Computed values

K₄GeO₃N₂H₄ [P2₁/c, #14] by r2SCAN meta-GGA -> rigidity modulus 12 GPa, Young's modulus of elasticity 32 GPa